Simulation summary

At the VASP (HSE06) and PyCCE level, NV⁻ in 3C-SiC at (+2, +2, +2)% strain, 0.53% ¹³C and 3.8% ²⁹Si shows an isotropic ¹³C HFCC at C1 of 47.3 MHz, a nuclear spin memories per defect of 0.414 and a Ramsey coherence time T2* of 2.80 µs.
At the VASP (PBE) and PyCCE level, the NV⁻ center with one Ge atom at the cap site in diamond containing 3.55% ¹³C shows an isotropic ¹³C HFCC at C1 of 101 MHz, a nuclear spin memories per defect of 1.04, a Ramsey coherence time T2* of 0.852 µs and a spin coherence time T2 of 0.287 ms.